Calculated properties

ilmenite-type ZnSnO3 [R-3] was studied in r2SCAN meta-GGA, where its bulk elastic modulus equals 170 GPa.
Pd6S [P-31c, No. 163] was studied in r2SCAN meta-GGA, where its E_f equals -0.1 eV/atom.